First-principles data

compound; symmetry; case; method; E(ε) − E(0) [meV atom⁻¹]; uniaxial tensile stress (negative in compression) [GPa]
Ti4O5; I4/m; +1% strain applied along the [001] axis; PET-OMAD-S (machine-learned potential); 1.335; 4.308